Computed values

Compound & Space group & Case & Theory & Remark & Result \\
\hline
gaseous MoCpCl(CO)2⁺ & - & doublet, cation of: dicarbonylchloro(cyclopentadienyl)molybdenum & ωB97X-D3(BJ) & - & smallest angle between the Mo–C and Mo–Cp vectors 112 °; maximum C–Mo–Cp angle 113 °; θ(Cl-Mo-Cp) 133 ° \\
Au & Fm3̄m & exchange of a solute Si atom with a neighboring Au vacancy, d = 2.92 Å, Δ(x, y, z) = (0, 0.5, 0.5) in fractional coordinates & LAK + a wind-force scattering model & the same calculation in r2SCAN missed its lab check; another atom leaves its site on the way & wind effective valence times resistivity, K, with the current parallel to the atomic jump (negative sign for a wind force along the electron flow) -348 μΩ·cm \\
InGaZnO₄ in the amorphous state & - & O atom (neighbours Ga at 1.91 Å (which has 5 O), Zn at 2.01 Å (4 O), In at 2.17 Å (5 O), In at 2.21 Å (5 O); 2.6 Å from the defect) at an O vacancy (charge +2; the missing O was bonded to 2 In, 1 Ga and 1 Zn; nearest metals In at 2.3 Å, Zn at 2.4 Å, In at 2.5 Å, Ga at 2.8 Å and Zn at 3.3 Å) & r2SCAN with half a core hole & such values missed their lab check; a learned potential made the glass & ΔE_onset (O K-edge XAS, relative to the same atom without the defect) 0.05 eV; O K-edge NEXAFS centroid shift referenced to the same atom without the defect -0.17 eV \\
InP & F4̄3m & under negative hydrostatic pressure & r²SCAN & - & stress under hydrostatic tension at 0.8% mean linear strain 1.55 GPa; stress under hydrostatic tension at 2% mean linear strain 3.54 GPa; stress under hydrostatic tension at 4% mean linear strain 6.11 GPa; stress under hydrostatic tension at 6% mean linear strain 7.92 GPa; stress under hydrostatic tension at 8% mean linear strain 9.14 GPa; stress under hydrostatic tension at 10% mean linear strain 9.90 GPa \\
addition RuOF₄(g) + CH₃OH(g) → Ru(CH₃O)(OH)F₄(g) & - & - & ωB97X-D3(BJ) & spin-contaminated & S(TS) − S(separated reactants) at 298 K and 1 bar on the singlet spin surface -159.2 J/(mol K); ZPE correction to the singlet barrier height measured from the isolated reactants -6.8 kJ/mol \\
an adlayer of CN on Si-terminated ZrSi2(021) (axes c < a < b) & - & 0.92 nm² cell & r2SCAN+rVV10//rev-vdW-DF2 & not checked against measurements; the surface itself rearranges; at best metastable in rev-vdW-DF2; lies above a mixture of thinner and denser layers in rev-vdW-DF2; may be far too high, as forms that rebuild the surface were set aside & average formation energy per adsorbate at a coverage of 10.9 nm⁻², relative to gas-phase CH₄, NH₃ and H₂ 2.85 eV; average formation energy per adsorbate at a coverage of 14.2 nm⁻², relative to gas-phase CH₄, NH₃ and H₂ 2.71 eV \\
α-cristobalite SiO₂(101) surface with a single-silanol density of 4.9 nm⁻² & - & reaction O-Hf(NEtMe)3* + N2H4 → O-Hf(NEtMe)2(NHNH2)* + HNEtMe (co-reactant's ligand exchange; following O-H* + Hf(NEtMe)4 → O-Hf(NEtMe)3* + HNEtMe; the grafted Hf is bonded to one O and one OH of the surface), surface supercell of 1.63 nm² & transition-state theory on HSE06-D3(BJ)//r2SCAN+rVV10 & r2SCAN+rVV10 missed its lab check on barriers; a barrierless path may exist; a higher saddle may lie on the way; a lower path may exist & base-10 logarithm of the per-site rate (s⁻¹, per free site) of barrier crossing from the gas at 1 Torr and 200 °C -2.8; base-10 logarithm of the per-site rate (s⁻¹, per free site) of barrier crossing from the gas at 1 Torr and 300 °C -2.2; base-10 logarithm of the per-site rate (s⁻¹, per free site) of barrier crossing from the gas at 1 Torr and 400 °C -1.8; log k (base 10, s⁻¹) referenced to the adsorbed state, T = 100 °C -4.3; log k (base 10, s⁻¹) referenced to the adsorbed state, T = 200 °C -0.7; log k (base 10, s⁻¹) referenced to the adsorbed state, T = 300 °C 1.6 \\
the reaction CH3CH(CH3)NCHCHNC(CH2)CH3* → CH3CH(CH3)NCHCHN* + CH3CCH2* on Ni/Si-terminated NiSi(111) & - & - & optB88-vdW//rev-vdW-DF2 & the same calculation in rev-vdW-DF2 missed its lab check & E_TS − E_IS, with the adsorbed reactant as initial state 1.31 eV; transition-state level on the energy profile, with the gas-phase reactant as zero -2.96 eV \\
bare Mo(110) & - & reaction [C4H9S]* + MoOF4 → F* + [C4H9S]MoOF3* at a full inhibitor layer of butanethiol (bound by BuSH → C4H9S* + ½ H2; 5.9 per nm²), 1.54 nm² cell & rev-vdW-DF2//r2SCAN+rVV10 & not checked against measurements; from a constrained structure, not a true saddle; the top may be a constrained point on the way into the layer & ΔE_TS (vs. separated reactants) 0.41 eV \\
diamond cubic Si & Fd3̄m & O(Si), charge 0, atom: Si with 1 O at 1.69 Å and 3 Si at 2.34 to 2.47 Å, 1.7 Å from the defect & PBEsol ΔSCF on r2SCAN geometries & such values missed their lab check; one k-point can split like atoms by about 0.3 eV; the frozen core may make Si's shifts 10 to 20% too large & Si 2p binding energy shift with respect to the pristine bulk 0.95 eV \\
gaseous RhI2 & - & - & PBE0-D3(BJ) & a ground state's spin is unsure & energy of the doublet relative to the quartet 13.6 kJ/mol \\
reaction Mo((CH3)3CN)2(N(CH3)2)* → Mo((CH3)3CN)(N(CH3)2)* + (CH3)3CN* on Si-terminated tetragonal MoSi2(112) & - & - & harmonic transition-state theory on r2SCAN+rVV10//rev-vdW-DF2 & the same calculation in rev-vdW-DF2 missed its lab check on barriers; a lower path, on which other bonds change too, may exist & log₁₀ of the forward rate constant k_f (s⁻¹) at 200 °C 0.8; log₁₀ of the forward rate constant k_f (s⁻¹) at 300 °C 3.1; log₁₀ of the forward rate constant k_f (s⁻¹) at 400 °C 4.6; log10 of the reverse rate coefficient in s⁻¹ per surface site at 300 °C, for unit coverages of the reacting species -7.2 \\
GaLa₃Br₃ & Pm3̄m & r²SCAN geometry & LAK & without dispersion, so weakly bound layers or chains may lie too far apart & ρ₀ × λ, isotropic constant electron mean free path 47.0 ×10⁻¹⁶ Ω m² \\
bixbyite In2O3 & Ia-3 & interstitial H, charge +1, no free-carrier scattering, 1e20 defects/cm³ & PBEsol (partly with r2SCAN force constants) + T-matrix and Boltzmann transport & the same calculation in r2SCAN missed its lab check on dopants that give free carriers; the defect's scattering is probably a little low & κ_lat at 300 K with boundary scattering (L = 20 nm) 3.47 W m⁻¹ K⁻¹; κ_lat at 300 K with boundary scattering (L = 100 nm) 5.77 W m⁻¹ K⁻¹; κ_lat at 300 K with boundary scattering (L = 1000 nm) 9.70 W m⁻¹ K⁻¹ \\
RuAl(110) with 6.0 Cl per nm² on its terrace & - & etch step *AlCl + *Cl → AlCl2(g) (the Al is an adatom, and takes Cl from the terrace), cell area 1.00 nm² & transition-state theory on RPBE//r2SCAN+rVV10 & not checked against measurements; its electronic state is in doubt; r2SCAN+rVV10's magnetism here may be an artefact; the products lie above the transition state & log10[k(25 °C)/s⁻¹] for crossing the barrier 10.9; log10[k(250 °C)/s⁻¹] for crossing the barrier 11.8; log10[k(600 °C)/s⁻¹] for crossing the barrier 12.3 \\
the aqueous conversion of [Hf(HPO4)(H2O)6]²⁺ (dodecahedral, singlet, ligand bound by 2 phosphoryl O, protonated at phosphoryl O) to [Hf(HPO4)(H2O)7]²⁺ (tricapped trigonal prismatic, singlet, ligand bound by 2 phosphoryl O, protonated at phosphoryl O) & - & balanced by liquid water; ligand, in any protonation state: phosphate & PBE0-D3(BJ)/SMD//B3LYP-D4 with no outer waters & not checked against measurements & standard-state Gibbs free energy change (25 °C) 36.5 kJ/mol \\